Computed values

C2 Cr1 Mo1 Ta1 V1 (space group Pm, No. 6), m/n superlattice, m = 2, n = 2 by r2SCAN+rVV10 -> density of electronic states g(E) within roughly 0.4 eV on either side of the Fermi level 0.610 states/eV per atom
Co2 Fe1 Mn1 Si2 (space group Pmc2_1, No. 26), m/n superlattice, m = 1, n = 1 by DFT (LDA) -> density of electronic states g(E) within roughly 0.4 eV on either side of the Fermi level 0.865 states/eV per atom, spin polarization P close to the Fermi level -24.55 %, max. atomic spin moment ms 2.599 μB
Lu1 Se2 (space group P4/nmm, No. 129) by DFT-PBEsol -> density of electronic states g(E) within roughly 0.4 eV on either side of the Fermi level 0.148 states/eV per atom
Co1 Fe1 Ga1 Mn1 (space group I-4m2, No. 119), m/n superlattice, m = 3, n = 3 by DFT-PBEsol (remark: doubtful) -> density of electronic states g(E) within roughly 0.4 eV on either side of the Fermi level 0.837 states/eV per atom, spin polarization P close to the Fermi level 32.64 %, max. atomic spin moment ms 2.489 μB
Ca4 Ge2 La1 Lu1 N2 (space group P4/mmm, No. 123), m/n superlattice, m = 1, n = 1 by BLYP -> density of electronic states g(E) within roughly 0.4 eV on either side of the Fermi level 0.085 states/eV per atom
Al2 Nb1 Pd4 Ti1 (space group P-6m2, No. 187), m/n superlattice, m = 1, n = 1 by MS-PBEl -> density of electronic states g(E) within roughly 0.4 eV on either side of the Fermi level 0.543 states/eV per atom
AlB2-type MgB2 by TM -> density of electronic states g(E) within roughly 0.4 eV on either side of the Fermi level 0.225 states/eV per atom
Ge2 Hf1 Ni2 V1 (space group Pmm2, No. 25), m/n superlattice, m = 1, n = 1 by OFR2 -> density of electronic states g(E) within roughly 0.4 eV on either side of the Fermi level 0.767 states/eV per atom, spin polarization P close to the Fermi level 23.52 %, max. atomic spin moment ms 1.599 μB
Cu1 Hg1 Mn2 Zn6 Zr2 (space group R3m, No. 160), m/n superlattice, m = 2, n = 2 by DFT-PBEsol -> density of electronic states g(E) within roughly 0.4 eV on either side of the Fermi level 0.548 states/eV per atom, spin polarization P close to the Fermi level -77.33 %, max. atomic spin moment ms 2.738 μB
Sn2Cd2SeSTe2 (space group Pm) by DFT-HSE06 -> density of electronic states g(E) within roughly 0.4 eV on either side of the Fermi level 0.140 states/eV per atom
antiperovskite Sc3InC (space group Pm-3m, No. 221) by vdW-DF-cx -> density of electronic states g(E) within roughly 0.4 eV on either side of the Fermi level 0.322 states/eV per atom
Ag1 Ga2 Hg1 O4 (space group P-6m2, No. 187) by DFT-HSE06 -> density of electronic states g(E) within roughly 0.4 eV on either side of the Fermi level 0.178 states/eV per atom